Computed values

| compound | symmetry | system | functional | result |
|---|---|---|---|---|
| Ti4ZnN2 | Cmcm | neutral Ti-on-Zn antisite, 42-atom cell | AM05 | near-Fermi-level density of states (DOS, window half-width ≈ 0.4 eV) 0.532 states/eV per atom |
| WSiC2 | R3m | - | HSE | near-Fermi-level density of states (DOS, window half-width ≈ 0.4 eV) 0.282 states/eV per atom |
| NiAs-type ScTe | - | W dopant on a Sc site, 12.5% W | r²SCAN | near-Fermi-level density of states (DOS, window half-width ≈ 0.4 eV) 0.670 states/eV per atom |
| Au$_{5}$Ag$_{5}$Sn$_{2}$ | C2/m, No. 12 | Pd dopant on an Au site (next to 7 Ag, 3 Au and 2 Sn), 1 in 15 | HSE | near-Fermi-level density of states (DOS, window half-width ≈ 0.4 eV) 0.252 states/eV per atom |
| Ba$_{2}$Zn$_{2}$SiSn | P-6m2, No. 187 | K dopant on a Ba site, 1 in 8 | GGA-PBEsol | near-Fermi-level density of states (DOS, window half-width ≈ 0.4 eV) 0.412 states/eV per atom |
| NbMoPtAl$_{5}$ | Pmm2, No. 25 | - | MS-B86bl | near-Fermi-level density of states (DOS, window half-width ≈ 0.4 eV) 0.440 states/eV per atom |
| Zr2CoGa3 | P63/mmc | - | vdW-DF-cx | near-Fermi-level density of states (DOS, window half-width ≈ 0.4 eV) 0.946 states/eV per atom |
| Ti10FeSb5 | C2 | neutral Sb vacancy (next to 2 Fe and 8 Ti), 32-atom cell | r2SCAN+rVV10 | near-Fermi-level density of states (DOS, window half-width ≈ 0.4 eV) 0.954 states/eV per atom; degree of spin polarisation around E$_{F}$ -8.87 %; maximum spin magnetic moment on a single atom 2.022 μB |